Calculated properties

According to HISS, ZrS (space group P4/nmm) has a density of states within about 0.4 eV of the Fermi level of 0.471 states/eV per atom.

According to GGA-PBEsol, Al substituting for Co in a sheet of CoPtSe4 (1 in 6) has a density of states within about 0.4 eV of the Fermi level of 0.719 states/eV per atom.

At the SOGGA level, ScAu4Zn2Al (space group R-3m) shows a density of states within about 0.4 eV of the Fermi level of 0.378 states/eV per atom.

According to HSE, Mg substituting for Ga (site 3 of 5) in Ga5N3P2 (space group R3m) (1 in 15) has a density of states within about 0.4 eV of the Fermi level of 0.066 states/eV per atom.

At the HISS level, a K-for-La substitution (3-fold site) in La7Pt2Te2 (space group Imm2, orthorhombic) (1 of 21 replaced) shows a density of states within about 0.4 eV of the Fermi level of 0.751 states/eV per atom.

According to r2SCAN+D3(BJ), SrPdZn (space group Pnma, orthorhombic) has a density of states within about 0.4 eV of the Fermi level of 0.388 states/eV per atom.

According to r2SCAN+D3(BJ)-ATM, TiAgZnIn (space group P4mm, tetragonal) has a density of states within about 0.4 eV of the Fermi level of 0.537 states/eV per atom.

At the OFR2 level, Ti3Ta2Ru4Co (space group P4mm, tetragonal) shows a density of states within about 0.4 eV of the Fermi level of 0.897 states/eV per atom.